single Na adatom on a freestanding 1T-PtSe2 monolayer
functional: rev-vdW-DF2
remark: depends on the cell's size; not checked against measurements
zero-charge defect formation energy, bcc sodium metal reservoir: -0.61 eV

gas-phase dissociative electron attachment e⁻ + ZnMe(CH2Ph) → Zn(CH2Ph) + CH3⁻
functional: ωB97M-V//ωB97X-D3(BJ)
remark: not checked against measurements
thermochemical threshold E_th(0 K): 3.04 eV

the gas-phase reaction InH2(iBu) → InH3 + Me2C=CH2
functional: CCSD(T)//PBE0-D3(BJ)
remark: not checked against measurements
one-step enthalpic barrier at 298 K: 127.1 kJ mol⁻¹

clean TiN(100), pentakis(dimethylamido)tantalum adsorbed, 1.16 nm² periodic slab, gas held at 10 Pa
functional: transition-state theory on optB88-vdW//r²SCAN+rVV10
remark: not checked against measurements; crowded by its periodic images
base-10 logarithm of the equilibrium fractional coverage of the intact adsorbate at 250 °C, without reactions: -3.6